{"compound": "tetragonal Sr4SbP2", "space_group": "I-42d", "system": "121Sb nuclear gamma resonance (NGR) spectrum", "method": "r2SCAN+rVV10", "Sb isomer shift relative to InSb [mm/s]": 0.98, "quadrupolar coupling constant at the Sb nucleus [mm/s]": -2.32, "electric field gradient (EFG) V_zz at antimony nuclei [×10²¹ V/m²]": 5.29, "(V_xx − V_yy)/V_zz at the Sb site": 0.00}
{"compound": "monoclinic RhNi2Sb", "space_group": "C2/m", "system": "121Sb nuclear gamma resonance (NGR) spectrum", "method": "r²SCAN", "Sb isomer shift relative to InSb [mm/s]": 3.40, "quadrupolar coupling constant at the Sb nucleus [mm/s]": 1.96, "electric field gradient (EFG) V_zz at antimony nuclei [×10²¹ V/m²]": -4.47}
{"compound": "Li2SrAg2Sb2", "space_group": "R-3m", "system": "121Sb Mössbauer spectrum", "method": "r²SCAN", "Sb isomer shift relative to InSb [mm/s]": 1.60, "quadrupolar coupling constant at the Sb nucleus [mm/s]": 3.91, "electric field gradient (EFG) V_zz at antimony nuclei [×10²¹ V/m²]": -8.91, "(V_xx − V_yy)/V_zz at the Sb site": 0.00}
{"compound": "half-Heusler RhMnSb", "system": "121Sb nuclear gamma resonance (NGR) spectrum", "method": "r²SCAN", "Sb isomer shift relative to InSb [mm/s]": 1.91, "quadrupolar coupling constant at the Sb nucleus [mm/s]": 0.00}
{"compound": "tetragonal PdRhSb", "space_group": "P4/nmm", "system": "121Sb nuclear gamma resonance (NGR) spectrum", "method": "r²SCAN", "Sb isomer shift relative to InSb [mm/s]": 1.55, "quadrupolar coupling constant at the Sb nucleus [mm/s]": 5.49, "electric field gradient (EFG) V_zz at antimony nuclei [×10²¹ V/m²]": -12.5, "(V_xx − V_yy)/V_zz at the Sb site": 0.00}
{"compound": "cubic Au3Sb", "space_group": "Pm-3m", "system": "121Sb nuclear gamma resonance (NGR) spectrum", "method": "r²SCAN", "Sb isomer shift relative to InSb [mm/s]": -3.77, "quadrupolar coupling constant at the Sb nucleus [mm/s]": 0.00}
{"compound": "SrSbO2Cl", "space_group": "Cmcm", "system": "121Sb Mössbauer spectrum", "method": "r²SCAN", "Sb isomer shift relative to InSb [mm/s]": -2.73, "quadrupolar coupling constant at the Sb nucleus [mm/s]": 13.49, "electric field gradient (EFG) V_zz at antimony nuclei [×10²¹ V/m²]": -30.8, "(V_xx − V_yy)/V_zz at the Sb site": 0.22}
{"compound": "cubic Pt6MgSb", "space_group": "Fm-3m", "system": "121Sb nuclear gamma resonance (NGR) spectrum", "method": "r²SCAN", "Sb isomer shift relative to InSb [mm/s]": 1.21, "quadrupolar coupling constant at the Sb nucleus [mm/s]": 0.00}